InEuN (P4/nmm) by r²SCAN → width of hyperbolic range 0.50 eV, mean interband ε2 from 800 to 2500 nm 22
ThHgNa₂S₄ (P2/m) by r²SCAN → mean electron mass 0.35 electron masses
C₆H₈N₁₀ (P2₁/c) by HSE → computed least direct gap 3.98 eV, computed band gap with spin-orbit coupling 3.86 eV
CoHC5O4 (C2/m) by r²SCAN → Curie temperature 15 K, mean field temperature 33 K, Curie Weiss temperature 33 K, magnon bandwidth 8.7 meV
Ni₄CdCs₅F₁₅ (P6₃/mmc) by r2SCAN+U → electrons per atom (filled shells, Cs 5p) 6.0, band centre from the valence band top (filled shells, Cs 5p) -5.34 eV, electrons per atom (filled shells, Cd 4d) 10, band centre from the valence band top (filled shells, Cd 4d) -5.74 eV, electrons per atom (filled shells, Ni 3d) 8.2, band centre from the valence band top (filled shells, Ni 3d) -1.64 eV
Ba2Cu3In (Fmmm) by r²SCAN → magnetisation 0.020 T, spin polarisation at Fermi level -10 %
AlLiOS (Pmc2₁) by r²SCAN → volume 15.1 Å³ per atom
Fr2TlLaI6 (Fm-3m) by r2SCAN+rVV10 → energy above hull 64 meV/atom, density 4.87 g/cm³, formation energy with spin-orbit coupling -1.477 eV/atom